Calculated properties

r2SCAN meta-GGA predicts that C2 Nb2 Sr1 (space group P2/m) (-3% (001) biaxial strain, out-of-plane dimension fixed) has an electronic density of states near the Fermi level (within about 0.2 eV) of 0.507 states/eV per atom, an energy relative to the unstrained structure of 27.07 meV per atom and a ⟨σ_∥⟩ (tension positive) of -8.482 GPa.

PET-OMAD-S (machine-learned potential) predicts that ordered Hf0.5Zr0.25Ti0.25O2 (space group C222) ((001) plane strained biaxially by +3.6%) has an energy relative to the unstrained structure of 19.00 meV per atom and a ⟨σ_∥⟩ (tension positive) of 6.409 GPa.

DFT (PBEsol) gives In2Ga3YN6 (space group P3m1) (-0.75% biaxial strain in the (0001) plane) an energy relative to the unstrained structure of 1.377 meV per atom and a ⟨σ_∥⟩ (tension positive) of -2.023 GPa.

DFT-LDA predicts that Co1 Ge1 Pd3 Si3 (space group Pm) ((001) plane strained biaxially by +2%) has a calculated VBM–CBM gap of 0.00 eV.

DFT-LDA predicts that a two-dimensional structure of S1 Sn1 (+3.2% uniaxial strain along the shortest lattice vector) (remark: doubtful: the k-points may have missed a band edge, or a crossing of bands) has an ionization potential of 4.85 eV.

DFT (PBE) predicts that Ga3NPAs (space group P3m1) (on the lattice of Al3NPAs) has an electronic density of states near the Fermi level (within about 0.2 eV) of 0.090 states/eV per atom.

DFT (PBEsol) predicts that monoclinic NaOH (+2% (001) biaxial strain, out-of-plane dimension fixed) (remark: doubtful) has a hole effective mass m_h* harmonically averaged over directions of 1.310 mₑ.

PET-OMat-S (machine-learned potential) predicts that Mg2 O3 Zn1 (space group P3m1) ((0001) plane strained biaxially by -0.8%) has an average volume per atom of 12.2 A^3/atom.

PBE+U predicts that Cd1 F7 K1 V1 (space group Cmcm) has an average volume per atom of 15.2 A^3/atom.

HSE06@PBE predicts that a two-dimensional structure of Al1 Cd1 In1 Te4 has a calculated minimum direct band gap of 0.974 eV.

WC predicts that ZrN (space group P63/mmc) (-1.6% biaxial strain in the (0001) plane) (remark: doubtful) has an average Fermi velocity of 4.860 10⁵ m/s.

BLYP predicts that AlB2-type VB2 ((0001) plane strained biaxially by -2%) has a lowest optical-branch frequency at the BZ center (negative for an imaginary mode) of 433.2 1/cm.